According to HISS, MnIrNiAl in Pmmm (remark: doubtful: it relaxed to a cell whose proportions differ from the given one's by over 8%) has a calculated band gap of 0.00 eV.